First-principles data

Pt3Ta2Se8 in Pbam | strained cells' stresses (r2SCAN) | longitudinal elastic modulus (AMSET input) 56 GPa
Al3CuAs2Se2 in P-4m2 | strained cells' stresses (r2SCAN) | longitudinal elastic modulus (AMSET input) 123 GPa
S4N2 in P42nm | strained cells' stresses (r2SCAN) | longitudinal elastic modulus (AMSET input) 15 GPa
rhombohedral perovskite AlBiO3 | strained cells' stresses (r2SCAN) | longitudinal elastic modulus (AMSET input) 229 GPa